Formula  Space group  System  Theory  Remark  Result
In₂O₃ with an amorphous structure  -  O atom (neighbours In at 2.08 Å (which has 5 O), In at 2.18 Å (5 O), In at 2.19 Å (5 O), In at 2.27 Å (5 O); 2.58 Å from the defect) at an O vacancy holding one H (charge +1; as H on metal; the missing O was bonded to 4 In; nearest metals In at 1.9 Å, In at 2.2 Å, In at 2.2 Å, In at 2.7 Å and In at 3.4 Å)  r2SCAN ΔSCF  not checked against measurements; a learned potential made the glass; without the cell's charged background, about 0.2 eV higher per unit of positive charge  O 1s BE shift vs. mean O BE of the defect-free film 0.72 eV
the reaction Ni(tmeda)Cl* → Ni(tmeda)* + Cl* on Al-terminated Ni2Al3(10-11)  -  tmeda: tetramethylethylenediamine  RPBE//rev-vdW-DF2  this method puts whole depositions too far uphill  ΔE_rxn (species adsorbed separately) -0.02 eV
Cs (single atom) / free-standing pristine 1L 1T-PtS₂  -  -  r2SCAN+rVV10  this method missed its lab check  E_bind at the most favourable binding site, free-atom reference, positive when bound 2.44 eV; relative energy of the permeation transition state (reference: isolated atom) 6.04 eV; formation energy at the most stable site, referenced to bulk Cs -1.66 eV; E_TS for penetration vs. bulk Cs 6.82 eV
Ti₂N  P4₂/mnm  interstitial vanadium diffusion  optB86b-vdW on r2SCAN geometries  not checked against measurements  activation energy for migration in the [001] direction 0.31 eV; migration barrier in all three dimensions 1.22 eV; formation energy of the highest transition state for V migration, referenced to bulk V 4.69 eV